Calculated properties

Compound; Symmetry; Case; Theory; Electron affinity [eV]
BaMoS4; I41/a; (001) surface, 4.1 Å film; r2SCAN; 4.14